According to r²SCAN, Ni10ScSr (space group Pmmm, orthorhombic) has an orbital-resolved DOS at EF for Sr 4d (eV⁻¹ per Sr atom) of 0.20, an orbital-resolved DOS at EF for Sc 3d (eV⁻¹ per Sc atom) of 0.27 and an orbital-resolved DOS at EF for Ni 3d (eV⁻¹ per Ni atom) of 0.76.
According to r²SCAN, Al3MgY5 (space group P6_3/mcm, hexagonal) has an orbital-resolved DOS at EF for Y 4d (eV⁻¹ per Y atom) of 1.12 and an orbital-resolved DOS at EF for Al 3p (eV⁻¹ per Al atom) of 0.35.
At the r²SCAN level, AlHfRu2 (space group P4/mmm, tetragonal) shows an orbital-resolved DOS at EF for Ru 4d (eV⁻¹ per Ru atom) of 0.59, an orbital-resolved DOS at EF for Hf 5d (eV⁻¹ per Hf atom) of 0.36 and an orbital-resolved DOS at EF for Al 3p (eV⁻¹ per Al atom) of 0.22.
At the r²SCAN level, Ni3Pt4Rh (space group I4/mmm, tetragonal) shows an orbital-resolved DOS at EF for Ni 3d (eV⁻¹ per Ni atom) of 1.19, an orbital-resolved DOS at EF for Rh 4d (eV⁻¹ per Rh atom) of 1.90 and an orbital-resolved DOS at EF for Pt 5d (eV⁻¹ per Pt atom) of 0.80.
At the r²SCAN level, Tc2O5 (space group C2/c) shows an orbital-resolved DOS at EF for Tc 4d (eV⁻¹ per Tc atom) of 1.08 and an orbital-resolved DOS at EF for O 2p (eV⁻¹ per O atom) of 0.25.
According to r²SCAN+rVV10, CuIn3As2Se2 (space group P-4m2) has an orbital-resolved DOS at EF for Cu 3d (eV⁻¹ per Cu atom) of 0.013, an orbital-resolved DOS at EF for In 5s (eV⁻¹ per In atom) of 0.00, an orbital-resolved DOS at EF for In 5p (eV⁻¹ per In atom) of 0.00, an orbital-resolved DOS at EF for As 4s (eV⁻¹ per As atom) of 0.00, an orbital-resolved DOS at EF for As 4p (eV⁻¹ per As atom) of 0.003 and an orbital-resolved DOS at EF for Se 4p (eV⁻¹ per Se atom) of 0.005.
At the r²SCAN+rVV10 level, GeSi3Te4Y8 (space group R-3m, rhombohedral) shows an orbital-resolved DOS at EF for Y 4d (eV⁻¹ per Y atom) of 0.14, an orbital-resolved DOS at EF for Ge 4s (eV⁻¹ per Ge atom) of 0.00, an orbital-resolved DOS at EF for Ge 4p (eV⁻¹ per Ge atom) of 0.13, an orbital-resolved DOS at EF for Si 3p (eV⁻¹ per Si atom) of 0.12, an orbital-resolved DOS at EF for Te 5s (eV⁻¹ per Te atom) of 0.00 and an orbital-resolved DOS at EF for Te 5p (eV⁻¹ per Te atom) of 0.055.
According to r²SCAN, ScHf2InC (space group P4/mmm) has an orbital-resolved DOS at EF for Sc 3d (eV⁻¹ per Sc atom) of 0.54, an orbital-resolved DOS at EF for Hf 5d (eV⁻¹ per Hf atom) of 0.72, an orbital-resolved DOS at EF for In 5s (eV⁻¹ per In atom) of 0.002, an orbital-resolved DOS at EF for In 5p (eV⁻¹ per In atom) of 0.018 and an orbital-resolved DOS at EF for C 2p (eV⁻¹ per C atom) of 0.057.
According to r²SCAN, MgO8Ru2Tl (space group C2/m, monoclinic) has an orbital-resolved DOS at EF for Tl 6s (eV⁻¹ per Tl atom) of 0.059, an orbital-resolved DOS at EF for Tl 6p (eV⁻¹ per Tl atom) of 0.059, an orbital-resolved DOS at EF for Ru 4d (eV⁻¹ per Ru atom) of 0.66 and an orbital-resolved DOS at EF for O 2p (eV⁻¹ per O atom) of 0.26.
At the r²SCAN level, AlIrLa (space group Pnma, orthorhombic) shows an orbital-resolved DOS at EF for La 5d (eV⁻¹ per La atom) of 0.72, an orbital-resolved DOS at EF for La 4f (eV⁻¹ per La atom) of 0.080, an orbital-resolved DOS at EF for Ir 5d (eV⁻¹ per Ir atom) of 0.33 and an orbital-resolved DOS at EF for Al 3p (eV⁻¹ per Al atom) of 0.48.
According to r²SCAN+rVV10, BaAg2Bi2 (space group P21/m) has an orbital-resolved DOS at EF for Ba 5d (eV⁻¹ per Ba atom) of 0.29, an orbital-resolved DOS at EF for Ag 4d (eV⁻¹ per Ag atom) of 0.090, an orbital-resolved DOS at EF for Bi 6s (eV⁻¹ per Bi atom) of 0.023 and an orbital-resolved DOS at EF for Bi 6p (eV⁻¹ per Bi atom) of 0.63.
According to r²SCAN+rVV10, BiGa2Sn2 (space group P4/mbm, tetragonal) has an orbital-resolved DOS at EF for Ga 4s (eV⁻¹ per Ga atom) of 0.11, an orbital-resolved DOS at EF for Ga 4p (eV⁻¹ per Ga atom) of 0.26, an orbital-resolved DOS at EF for Sn 5s (eV⁻¹ per Sn atom) of 0.085, an orbital-resolved DOS at EF for Sn 5p (eV⁻¹ per Sn atom) of 0.34, an orbital-resolved DOS at EF for Bi 6s (eV⁻¹ per Bi atom) of 0.039 and an orbital-resolved DOS at EF for Bi 6p (eV⁻¹ per Bi atom) of 0.49.
According to r²SCAN, IrMo2Ni6 (space group Fmmm, orthorhombic) has an orbital-resolved DOS at EF for Mo 4d (eV⁻¹ per Mo atom) of 1.02, an orbital-resolved DOS at EF for Ni 3d (eV⁻¹ per Ni atom) of 0.85 and an orbital-resolved DOS at EF for Ir 5d (eV⁻¹ per Ir atom) of 0.76.
At the r²SCAN level, Pd2S6TeV3 (space group P-62m, hexagonal) shows an orbital-resolved DOS at EF for Pd 4d (eV⁻¹ per Pd atom) of 0.76, an orbital-resolved DOS at EF for V 3d (eV⁻¹ per V atom) of 0.86, an orbital-resolved DOS at EF for Te 5s (eV⁻¹ per Te atom) of 0.067, an orbital-resolved DOS at EF for Te 5p (eV⁻¹ per Te atom) of 0.70 and an orbital-resolved DOS at EF for S 3p (eV⁻¹ per S atom) of 0.12.
According to r²SCAN, As2Ca2Pt (space group C2/m, monoclinic) has an orbital-resolved DOS at EF for Ca 3d (eV⁻¹ per Ca atom) of 0.22, an orbital-resolved DOS at EF for Pt 5d (eV⁻¹ per Pt atom) of 0.15, an orbital-resolved DOS at EF for As 4s (eV⁻¹ per As atom) of 0.032 and an orbital-resolved DOS at EF for As 4p (eV⁻¹ per As atom) of 0.31.
At the r²SCAN level, Y2ZrNi9 (space group R-3m) shows an orbital-resolved DOS at EF for Y 4d (eV⁻¹ per Y atom) of 0.38, an orbital-resolved DOS at EF for Zr 4d (eV⁻¹ per Zr atom) of 0.67 and an orbital-resolved DOS at EF for Ni 3d (eV⁻¹ per Ni atom) of 0.89.
At the r²SCAN level, AsCuPd2 (space group Fm-3m, cubic) shows an orbital-resolved DOS at EF for Pd 4d (eV⁻¹ per Pd atom) of 0.32, an orbital-resolved DOS at EF for Cu 3d (eV⁻¹ per Cu atom) of 0.12, an orbital-resolved DOS at EF for As 4s (eV⁻¹ per As atom) of 0.048 and an orbital-resolved DOS at EF for As 4p (eV⁻¹ per As atom) of 0.49.
According to r²SCAN, IrMo3V4 (space group P4/mmm, tetragonal) has an orbital-resolved DOS at EF for V 3d (eV⁻¹ per V atom) of 0.46, an orbital-resolved DOS at EF for Mo 4d (eV⁻¹ per Mo atom) of 0.57 and an orbital-resolved DOS at EF for Ir 5d (eV⁻¹ per Ir atom) of 0.32.
According to r²SCAN, TiRuGa (space group I4mm) has an orbital-resolved DOS at EF for Ti 3d (eV⁻¹ per Ti atom) of 0.62, an orbital-resolved DOS at EF for Ru 4d (eV⁻¹ per Ru atom) of 0.24, an orbital-resolved DOS at EF for Ga 4s (eV⁻¹ per Ga atom) of 0.010 and an orbital-resolved DOS at EF for Ga 4p (eV⁻¹ per Ga atom) of 0.081.
At the r²SCAN level, LaYMg2Ni8 (space group R3m) shows an orbital-resolved DOS at EF for La 5d (eV⁻¹ per La atom) of 0.23, an orbital-resolved DOS at EF for La 4f (eV⁻¹ per La atom) of 0.063, an orbital-resolved DOS at EF for Y 4d (eV⁻¹ per Y atom) of 0.26 and an orbital-resolved DOS at EF for Ni 3d (eV⁻¹ per Ni atom) of 0.66.
According to r²SCAN, B4Cr3W (space group Imm2, orthorhombic) has an orbital-resolved DOS at EF for W 5d (eV⁻¹ per W atom) of 0.29, an orbital-resolved DOS at EF for Cr 3d (eV⁻¹ per Cr atom) of 0.69 and an orbital-resolved DOS at EF for B 2p (eV⁻¹ per B atom) of 0.060.
At the r²SCAN level, Pd2Sn7Sr3 (space group Cmmm, orthorhombic) shows an orbital-resolved DOS at EF for Sr 4d (eV⁻¹ per Sr atom) of 0.36, an orbital-resolved DOS at EF for Pd 4d (eV⁻¹ per Pd atom) of 0.22, an orbital-resolved DOS at EF for Sn 5s (eV⁻¹ per Sn atom) of 0.074 and an orbital-resolved DOS at EF for Sn 5p (eV⁻¹ per Sn atom) of 0.45.
According to r²SCAN, BCo4Hf (space group P6/mmm, hexagonal) has an orbital-resolved DOS at EF for Hf 5d (eV⁻¹ per Hf atom) of 0.43, an orbital-resolved DOS at EF for Co 3d (eV⁻¹ per Co atom) of 1.23 and an orbital-resolved DOS at EF for B 2p (eV⁻¹ per B atom) of 0.15.
According to r²SCAN, CaGe2Rh2Sr (space group P4mm, tetragonal) has an orbital-resolved DOS at EF for Sr 4d (eV⁻¹ per Sr atom) of 0.73, an orbital-resolved DOS at EF for Ca 3d (eV⁻¹ per Ca atom) of 0.56, an orbital-resolved DOS at EF for Rh 4d (eV⁻¹ per Rh atom) of 0.43, an orbital-resolved DOS at EF for Ge 4s (eV⁻¹ per Ge atom) of 0.077 and an orbital-resolved DOS at EF for Ge 4p (eV⁻¹ per Ge atom) of 0.43.
At the r²SCAN level, Mo2Nb3Ta4 (space group P-1, triclinic) shows an orbital-resolved DOS at EF for Ta 5d (eV⁻¹ per Ta atom) of 0.97, an orbital-resolved DOS at EF for Nb 4d (eV⁻¹ per Nb atom) of 0.91 and an orbital-resolved DOS at EF for Mo 4d (eV⁻¹ per Mo atom) of 0.59.
At the r²SCAN level, NbNi6Sb (space group Pmm2, orthorhombic) shows an orbital-resolved DOS at EF for Nb 4d (eV⁻¹ per Nb atom) of 0.82, an orbital-resolved DOS at EF for Ni 3d (eV⁻¹ per Ni atom) of 0.61, an orbital-resolved DOS at EF for Sb 5s (eV⁻¹ per Sb atom) of 0.042 and an orbital-resolved DOS at EF for Sb 5p (eV⁻¹ per Sb atom) of 0.28.
At the r²SCAN level, La3Ni4Al7 (space group C2/m) shows an orbital-resolved DOS at EF for La 5d (eV⁻¹ per La atom) of 0.63, an orbital-resolved DOS at EF for La 4f (eV⁻¹ per La atom) of 0.068, an orbital-resolved DOS at EF for Ni 3d (eV⁻¹ per Ni atom) of 0.37 and an orbital-resolved DOS at EF for Al 3p (eV⁻¹ per Al atom) of 0.36.
According to r²SCAN, Fe2Pd4Pt (space group Immm, orthorhombic) has an orbital-resolved DOS at EF for Fe 3d (eV⁻¹ per Fe atom) of 0.82, an orbital-resolved DOS at EF for Pd 4d (eV⁻¹ per Pd atom) of 0.36 and an orbital-resolved DOS at EF for Pt 5d (eV⁻¹ per Pt atom) of 0.40.
At the r²SCAN level, YCuPO (space group P4/nmm) shows an orbital-resolved DOS at EF for Y 4d (eV⁻¹ per Y atom) of 0.086, an orbital-resolved DOS at EF for Cu 3d (eV⁻¹ per Cu atom) of 0.32, an orbital-resolved DOS at EF for P 3p (eV⁻¹ per P atom) of 0.82 and an orbital-resolved DOS at EF for O 2p (eV⁻¹ per O atom) of 0.042.
According to r²SCAN, Ag2PdTi (space group P4mm, tetragonal) has an orbital-resolved DOS at EF for Ti 3d (eV⁻¹ per Ti atom) of 1.33, an orbital-resolved DOS at EF for Pd 4d (eV⁻¹ per Pd atom) of 0.27 and an orbital-resolved DOS at EF for Ag 4d (eV⁻¹ per Ag atom) of 0.052.
According to r²SCAN, BaLa5S8 (space group I-4) has an orbital-resolved DOS at EF for Ba 5d (eV⁻¹ per Ba atom) of 0.39, an orbital-resolved DOS at EF for La 5d (eV⁻¹ per La atom) of 1.10, an orbital-resolved DOS at EF for La 4f (eV⁻¹ per La atom) of 0.41 and an orbital-resolved DOS at EF for S 3p (eV⁻¹ per S atom) of 0.066.
According to r²SCAN, IrLa2Pd (space group P2_1/m, monoclinic) has an orbital-resolved DOS at EF for La 5d (eV⁻¹ per La atom) of 0.65, an orbital-resolved DOS at EF for La 4f (eV⁻¹ per La atom) of 0.061, an orbital-resolved DOS at EF for Ir 5d (eV⁻¹ per Ir atom) of 0.16 and an orbital-resolved DOS at EF for Pd 4d (eV⁻¹ per Pd atom) of 0.083.